DFT results

At the rev-vdW-DF2 level, the HfN(100) surface step HfNBr(a) → HfBr(a) + N(a) (Hf/N-terminated face) shows a Hf-N distance in the transition state (breaking bond) of 3.02 Å, a magnitude of the transition state's imaginary frequency (rigid slab) of 70 cm-1, a net Bader charge on the adsorbate in the transition state of -1.17 e and a zero-point correction to the forward barrier of -0.03 eV.